DFT results

At the r2SCAN meta-GGA level, Sb migration by the vacancy mechanism in Ti2CN [I41/amd] (an ordered alloy, on Ti's site, paired with a vacancy of Ti) (remark: this method missed its lab check; diffusion in real samples may be far faster) shows an activation energy of diffusion with equilibrium vacancies (against bulk Ti) of 9.64 eV. At the r2SCAN meta-GGA level, Li migration by the vacancy mechanism in TiC [Fm-3m] (on Ti's site, paired with a vacancy of Ti, rich limits set by the pure elements or spontaneous vacancies, ignoring other compounds) (remark: this method missed its lab check; a lower path may be missing; diffusion in real samples may be far faster) shows an activation energy of diffusion with equilibrium vacancies (Ti-rich) of 8.53 eV and an activation energy of diffusion with equilibrium vacancies (C-rich) of 7.73 eV. According to r2SCAN meta-GGA, Au diffusing by the vacancy mechanism in HfC [Fm-3m] (C sublattice, paired with V_C, rich limits at the elemental references or the onset of spontaneous vacancy formation, other compounds not considered) (remark: this method missed its lab check; diffusion in real samples may be far faster) has an activation energy of diffusion with equilibrium vacancies (Hf-rich) of 3.90 eV and an activation energy of diffusion with equilibrium vacancies (C-rich) of 5.35 eV. At the RPBE on r²SCAN geometries level, K diffusing by the vacancy mechanism in TaN [P-6m2] (Ta sublattice, paired with V_Ta, rich limits at the elemental references or the onset of spontaneous vacancy formation, other compounds not considered) (remark: the same calculation in r2SCAN missed its lab check; a structure wasn't relaxed in its final electronic state; diffusion in real samples may be far faster) shows an activation energy of diffusion with equilibrium vacancies (Ta-rich) of 5.75 eV and an activation energy of diffusion with equilibrium vacancies (N-rich) of 3.86 eV. According to optB86b-vdW on r²SCAN geometries, Rh diffusing by the vacancy mechanism in WC [P-6m2] (W sublattice, paired with V_W, rich limits at the elemental references or the onset of spontaneous vacancy formation, other compounds not considered) (remark: the same calculation in r2SCAN missed its lab check; diffusion in real samples may be far faster) has an activation energy of diffusion with equilibrium vacancies (W-rich) of 9.87 eV and an activation energy of diffusion with equilibrium vacancies (C-rich) of 9.38 eV. According to r2SCAN meta-GGA, Sb diffusing by the vacancy mechanism in RuSi [Pm-3m] (from Sb_Ru plus V_Ru, ground-state pair has Sb moved to the Si sublattice, rich-limit chemical potentials from the elements or vanishing vacancy formation energy, competing compounds neglected) (remark: this method missed its lab check; may not be converged with the cell's size; an upper bound; diffusion in real samples may be far faster) has an activation energy of diffusion with equilibrium vacancies (Ru-rich) of 3.41 eV and an activation energy of diffusion with equilibrium vacancies (Si-rich) of 3.14 eV. According to optB86b-vdW on r²SCAN geometries, Sc diffusing by the vacancy mechanism in Al3Ru2 [I4/mmm] (Ru sublattice, paired with V_Ru, rich limits at the elemental references or the onset of spontaneous vacancy formation, other compounds not considered) (remark: the same calculation in r2SCAN missed its lab check; a structure wasn't relaxed in its final electronic state; an upper bound; diffusion in real samples may be far faster) has an activation energy of diffusion with equilibrium vacancies (Ru-rich) of 4.99 eV and an activation energy of diffusion with equilibrium vacancies (Al-rich) of 3.31 eV. According to PBEsol on r²SCAN geometries, Mo migration by the vacancy mechanism in V2AlC [P63/mmc] (on Al's site, paired with a vacancy of Al) (remark: the same calculation in r2SCAN missed its lab check; diffusion in real samples may be far faster) has an activation energy of diffusion with equilibrium vacancies (against bulk Al) of 4.18 eV. At the RPBE on r²SCAN geometries level, Cd diffusing by the vacancy mechanism in Al3Ni2 [P-3m1] (from Cd_Ni plus V_Ni, ground-state pair has Cd moved to the Al sublattice, rich-limit chemical potentials from the elements or vanishing vacancy formation energy, competing compounds neglected) (remark: the same calculation in r2SCAN missed its lab check; an upper bound; diffusion in real samples may be far faster) shows an activation energy of diffusion with equilibrium vacancies (Ni-rich) of 3.80 eV and an activation energy of diffusion with equilibrium vacancies (Al-rich) of 2.31 eV. According to PBEsol on r²SCAN geometries, In diffusing by the vacancy mechanism in VN [P-6m2] (In on an N site next to an N vacancy, the lowest-energy complex having In shifted to V's site, μ limits set by elemental references or spontaneous vacancies, other phases excluded) (remark: the same calculation in r2SCAN missed its lab check; a structure wasn't relaxed in its final electronic state; an upper bound; diffusion in real samples may be far faster) has an activation energy of diffusion with equilibrium vacancies (V-rich) of 3.59 eV and an activation energy of diffusion with equilibrium vacancies (N-rich) of 6.35 eV. At the PBEsol on r²SCAN geometries level, Y diffusing by the vacancy mechanism in ZrB2 [P6/mmm] (Zr sublattice, paired with V_Zr, rich limits at the elemental references or the onset of spontaneous vacancy formation, other compounds not considered) (remark: the same calculation in r2SCAN missed its lab check; may not be converged with the cell's size; diffusion in real samples may be far faster) shows an activation energy of diffusion with equilibrium vacancies (Zr-rich) of 11.97 eV and an activation energy of diffusion with equilibrium vacancies (B-rich) of 8.73 eV. At the RPBE on r²SCAN geometries level, Ir diffusing by the vacancy mechanism in NbSi2 [P6_222] (Nb sublattice, paired with V_Nb, rich limits at the elemental references or the onset of spontaneous vacancy formation, other compounds not considered) (remark: the same calculation in r2SCAN missed its lab check; an upper bound; diffusion in real samples may be far faster) shows an activation energy of diffusion with equilibrium vacancies (Nb-rich) of 7.94 eV and an activation energy of diffusion with equilibrium vacancies (Si-rich) of 6.36 eV. According to RPBE on r²SCAN geometries, Pd diffusing by the vacancy mechanism in W2C [P-31m] (W sublattice, paired with V_W, rich limits at the elemental references or the onset of spontaneous vacancy formation, other compounds not considered) (remark: the same calculation in r2SCAN missed its lab check; diffusion in real samples may be far faster) has an activation energy of diffusion with equilibrium vacancies (W-rich) of 4.11 eV and an activation energy of diffusion with equilibrium vacancies (C-rich) of 4.06 eV. At the RPBE on r²SCAN geometries level, Ga diffusing by the vacancy mechanism in Nb4N3 [I4/mmm] (Nb sublattice, paired with V_Nb, rich limits at the elemental references or the onset of spontaneous vacancy formation, other compounds not considered) (remark: the same calculation in r2SCAN missed its lab check; diffusion in real samples may be far faster) shows an activation energy of diffusion with equilibrium vacancies (Nb-rich) of 4.38 eV and an activation energy of diffusion with equilibrium vacancies (N-rich) of 3.01 eV. At the PBEsol on r²SCAN geometries level, In diffusing by the vacancy mechanism in Ta2C [P-3m1] (Ta sublattice, paired with V_Ta, rich limits at the elemental references or the onset of spontaneous vacancy formation, other compounds not considered) (remark: the same calculation in r2SCAN missed its lab check; diffusion in real samples may be far faster) shows an activation energy of diffusion with equilibrium vacancies (Ta-rich) of 8.65 eV and an activation energy of diffusion with equilibrium vacancies (C-rich) of 7.65 eV. At the optB86b-vdW on r²SCAN geometries level, Bi diffusing by the vacancy mechanism in HfB2 [P6/mmm] (Hf sublattice, paired with V_Hf, rich limits at the elemental references or the onset of spontaneous vacancy formation, other compounds not considered) (remark: the same calculation in r2SCAN missed its lab check; may not be converged with the cell's size; an upper bound; diffusion in real samples may be far faster) shows an activation energy of diffusion with equilibrium vacancies (Hf-rich) of 10.10 eV and an activation energy of diffusion with equilibrium vacancies (B-rich) of 6.97 eV.